Calculated properties

The reaction O-H* + RuCp2 → O-Ru(C5H5)* + CpH (RuCp2 = bis(cyclopentadienyl)ruthenium) at a full inhibitor layer of (dimethylamino)trimethylsilane (bound by SiMe3(NMe2) + H* → SiC3H9* + C2H7N; 2.8 per nm²) on a-SiO₂ (4.1 OH/nm²) (1.45 nm² supercell) was studied in rev-vdW-DF2//r2SCAN+rVV10 (remark: not checked against measurements; one patch of a glass that a learned potential made; the slab has a lower form), where its transition-state energy relative to the separated reactants equals 3.49 eV, its activation energy from the adsorbed state equals 3.93 eV, its ΔETS, inhibited minus uninhibited surface, each at its best site equals 2.84 eV, its reaction energy from the separated reactants to the adsorbed products equals 2.61 eV and its overall reaction energy, separated reactants to separated products equals 2.30 eV.
A Zn atom (bonded to 4 O; 3.13 Å from the defect) at an O vacancy (charge +2; the missing O was bonded to 2 In and 1 Ga; nearest metals Ga at 1.7 Å, In at 2.5 Å, In at 2.7 Å, Zn at 3.1 Å and In at 3.4 Å) in amorphous InGaZnO4 of low density (4.75 g/cm³) was studied in LAK on r2SCAN geometries (remark: such values missed their lab check; a learned potential made the glass), where its ⁶⁷Zn quadrupolar coupling constant C_Q equals 22.5 MHz.
The band of the Ge-H stretch of GeH bonded to three Si (one mode per cell) at the reacting site before the step Cl* + H* → HCl(g) (at two bonded surface atoms (Si-Cl and Ge-H)) on otherwise H-covered Si(110) (1.3 nm² cell) was studied in rev-vdW-DF2, where its d_avg of the bonds involved in the stretching mode equals 1.554 Å.
Within HSE06 on r2SCAN+rVV10 geometries, polar orthorhombic (Pca21) ZrO2 with Ce on 6.25% of the cation sites (clamped to the polar phase's (111) plane at -2% biaxial strain, in its own lowest orientation, one quasi-random Zr30Ce2O64 cell) (remark: not checked against measurements) is found to have an energy relative to the polar orthorhombic Pca2_1 film of -0.3 meV per formula unit.
Pb on Hf's site in monoclinic HfO2 (space group P21/c) (net spin 1 μB at charge -1 and 0 μB at charge -2) was studied in DD-r2SCAN (remark: one charge is never the lowest (negative U); the host also self-traps holes; such values missed their lab check), where its free-to-bound emission linewidth at 0 K (hole capture in charge state -2) equals 0.56 eV.
An ordered monolayer of the carboxylic acid C13H23F3O2 (R-COOH → RCOO* + ½ H2, R = 12,12,12-trifluorododecyl) on bare Ru(0001) (3.97 molecules per nm², 1 per cell) was studied in rev-vdW-DF2 (remark: this kind of calculation missed its lab check; such tilts were far too large), where its angle between the chain axis and the surface normal equals 45 degrees.
A Fe-on-Al substitution in AlN (aluminum nitride) (defect density 1e20 cm-3, +1 charge state, 4 unpaired spins, 300 K, BTE-RTA, electron-phonon scattering not included) was studied in HSE06 (partly with r2SCAN force constants) + T-matrix and Boltzmann transport (remark: the same calculation in r2SCAN missed its lab check on dopants that give free carriers; the defect's scattering is probably a little low; leaves out scattering by the defect's spin or reorientation), where its phonon frequency at 50% thermal conductivity accumulation equals 3.3 THz and its phonon mean free path at 50% cumulative thermal conductivity equals 460 nm.
Within DFT (PBEsol), a single Ru adatom on Mo(110) with Ge in a quarter of its top layer (remark: the same calculation in r2SCAN+rVV10 missed its lab check on metal adatoms; the added element's arrangement is assumed) is found to have an adatom adsorption energy E_ads (gas-phase atom as zero, negative if bound) of -6.468 eV.
Within scalar-relativistic r2SCAN, an isolated pair of neutral Nb and Tl atoms (lowest electronic state found, the interaction energy over the bare nuclei's repulsion) (remark: not checked against measurements) is found to have a screening function φ(0.35 Å) of 0.0812, a screening function φ(0.4 Å) of 0.0639, a screening function φ(0.45 Å) of 0.0502, a screening function φ(0.5 Å) of 0.0399, a screening function φ(0.6 Å) of 0.0263 and a screening function φ(0.7 Å) of 0.0180.
Within transition-state theory on HSE06-D3(BJ)//r2SCAN+rVV10, the reaction N-H* + MoCl5 → N-MoCl4* + HCl at a full inhibitor layer of pinacolborane (bound by HBpin + H* → BC6H12O2* + H2; 1.7 per nm²) on amorphous Si₃N₄ film surface with NH₂ and NH site densities of 4.3 and 4.3 nm⁻², respectively (supercell area 1.16 nm², p_gas = 10 Pa) (remark: not checked against measurements; its edge-sharing tetrahedra may be unusually reactive; one patch of a glass that a learned potential made; other bonds change too; the slab has a lower form; with estimated vibrations) is found to have a log10 of the rate constant of the reverse reaction in s⁻¹ at 400 °C of 3.5, an Arrhenius desorption energy E_des of the gaseous product, T = 400 °C of 0.48 eV and a log10(k_des/s⁻¹) of the gaseous product at 400 °C of 12.4.
The reaction O-[C3H9Si]* + Ru(EtCp)2 → O-Ru(EtCp)* + [C3H9Si]EtCp (Ru(EtCp)2 = bis(ethylcyclopentadienyl)ruthenium) at a full inhibitor layer of (dimethylamino)trimethylsilane (bound by SiMe3(NMe2) + H* → SiC3H9* + C2H7N; 2.5 per nm²), less one molecule per cell, on OH-terminated disordered RuO₂ layer on Ru(0001) at 3.8 OH/nm², modelling native ruthenium oxide (supercell area 1.57 nm², p_gas = 10 Pa) was studied in transition-state theory on optB88-vdW//r2SCAN+rVV10 (remark: not checked against measurements; a structure isn't fully relaxed; from a constrained structure, not a true saddle; its electronic state is in doubt; one patch of a glass that a learned potential made; other bonds change too; with estimated vibrations), where its log10 of the first-order rate constant for reaction of the adsorbed species, in s⁻¹, at 250 °C equals -21.6.
Within DFT (r2SCAN), the Σ29 (520)[001] symmetric tilt grain boundary in diamond-cubic Ge (remark: not checked against measurements; may depend on the cell's size) is found to have a reversible work of separation into plain, relaxed crystal faces of 1.93 J m⁻².
Within optB88-vdW//rev-vdW-DF2, the reaction MoH(NH3)Cp2* → MoH(NH2)Cp2* + H* on Mo/N-terminated β-Mo2N(001) (remark: the same calculation in rev-vdW-DF2 missed its lab check) is found to have an energy barrier for the surface reaction from the adsorbed initial state of 1.14 eV.
a ferroelectric Pca2_1 ZrO₂(001) film sandwiched between Mo-terminated MoN(0001) electrodes under short-circuit conditions (8 cation planes thick, NiAs-type MoN strained to fit the film, abrupt single-domain model, polarization counted from cubic fluorite, at the interface that the polarization points toward) was studied in r2SCAN+rVV10 (remark: not checked against measurements; the electrode is strained by up to 7.6%), where its O(film)–Mo(electrode) contacts per unit interface area equals 7.5 per nm², its minimum d(O–Mo) across the interface (film O, electrode Mo) equals 2.09 Å, its avg. contact length, film O to electrode Mo equals 2.10 Å, its Zr(film)–Mo(electrode) contacts per unit interface area equals 33.8 per nm², its minimum d(Zr–Mo) across the interface (film Zr, electrode Mo) equals 2.90 Å and its avg. contact length, film Zr to electrode Mo equals 3.36 Å.
Within DFT (r2SCAN), a Ga atom (bonded to 4 O at 1.80 to 1.85 Å) (the higher in coupling of 2 such) in Ga₂O₃ in the amorphous state (quenched, defect-free, sample ID 4) (remark: such values missed their lab check; a learned potential made the glass) is found to have a ⁷¹Ga QCC (C_Q) of 9.8 MHz and an electric field gradient asymmetry parameter of 0.57.
Ge dangling bond with two Ge and one O back bonds near the Ge(001)/Al₂O₃ interface (0.3 Å into the Ge from interface 2, the lower (001) face of Ge against Al2O3, total charge 0, reaction: Ge-H → bare Ge + H in a nearby bond) was studied in r2SCAN + transition-state theory with a kT/h prefactor (remark: one path at one site in one model; not checked against measurements), where its log₁₀ of the forward reaction rate (s⁻¹) including zero-point energy at 125 °C equals -9.0, its log₁₀ of the forward reaction rate (s⁻¹) including zero-point energy at 400 °C equals 0.2, its log10 kr (s⁻¹, ZPE-corrected, T = 125 °C) equals 8.5 and its log10 kr (s⁻¹, ZPE-corrected, T = 400 °C) equals 10.6.
An O atom (neighbours In at 2.06 Å (which has 5 O), In at 2.12 Å (5 O), In at 2.14 Å (5 O); 2.24 Å from the defect) at an O vacancy (charge +2; the missing O was bonded to 4 In; nearest metals In at 2.3 Å, In at 2.3 Å, In at 2.5 Å, In at 2.6 Å and Ga at 3.7 Å) in non-crystalline In–Ga–Zn oxide with [In]:[Ga]:[Zn] = 4:1:1 was studied in LAK ΔSCF on r2SCAN geometries (remark: not checked against measurements; a learned potential made the glass; without the cell's charged background, about 0.2 eV higher per unit of positive charge), where its core-electron binding energy shift ΔCEBE of O 1s from the O mean in the defect-free film equals 0.09 eV.
Within ωB97M-V//r2SCAN+rVV10, an inhibitor layer of aniline (bound by aniline → C6H6N* + H*, opening a bond of the surface) on H/Si₀.₅Ge₀.₅(100)-(2×1) (two H per dimer, one on each atom) (1.22 nm² supercell) (remark: r2SCAN+rVV10 missed its lab check on layers' densities and losses; this layer may not form) is found to have a full-layer coverage, until sites run out or further molecules gain over 0.5 eV less than the first of 3.3 molecules per nm².
Tetrakis(dimethylamido)hafnium adsorbed on a full inhibitor layer of butanal (bound by butanal → C4H7O* + ½ H2; 4.0 per nm²), less one molecule per cell, on W (110), bare (supercell area 1.48 nm², p_gas = 10 Pa) was studied in transition-state theory on optB88-vdW//r2SCAN+rVV10 (remark: not checked against measurements; with estimated vibrations), where its lg θeq for molecular adsorption at 250 °C, with no reactions considered equals -3.6.
one adsorbed Cu atom at a step along the close-packed direction of Cu(100) with an alternating Cu–Al edge was studied in transition-state theory on r2SCAN+rVV10 (remark: this method missed its lab check on barriers; the added element's arrangement is assumed; the prefactor is assumed, and may be tenfold off), where its step-edge exchange rate per path for adatom descent at 25 °C equals 950 s⁻¹, its step-edge exchange rate per path for adatom descent at 100 °C equals 80000 s⁻¹, its step-edge exchange rate per path for adatom descent at 250 °C equals 1.3e+07 s⁻¹ and its step-edge exchange rate per path for adatom descent at 400 °C equals 2.1e+08 s⁻¹.
Within PBEsol on r2SCAN geometries, slip along [11̄0] on the (112) plane of tetragonal TiAl₃ (titanium trialuminide) (space group I4/mmm, No. 139) (slip between atomic layers separated by 2.29 Å) (remark: not checked against measurements) is found to have a γus (normal and lateral relaxation) of 714 mJ/m².
Within DFT (r2SCAN), zinc blende GaN with Mg on 8.33% of the cation sites and Zr on 8.33% of the cation sites (stress-free, one quasi-random Ga40Mg4Zr4N48 cell) (remark: not checked against measurements) is found to have an a-axis lattice constant of 4.557 Å.
Within harmonic transition-state theory on optB88-vdW//rev-vdW-DF2, the reaction H2* → 2 H* on Al-terminated γ-TiAl(110) (remark: the same calculation in rev-vdW-DF2 missed its lab check on barriers; a lower path, on which other bonds change too, may exist) is found to have a log10(k1/s⁻¹), forward step, T = 200 °C of 0.8, a log10(k1/s⁻¹), forward step, T = 300 °C of 2.4, a log10(k1/s⁻¹), forward step, T = 400 °C of 3.4, a log10 of the reverse rate coefficient in s⁻¹ per surface site at 300 °C, for unit coverages of the reacting species of -3.4 and a log₁₀ of the surface reaction probability per collision from the gas phase at 300 °C of -9.2.
Within r2SCAN-D4//ωB97X-D3(BJ), the gas-phase dissociation InH2(hmds) → InH2 + hmds (hmds: bis(trimethylsilyl)amido) (remark: not checked against measurements) is found to have a D_0 of 3.25 eV.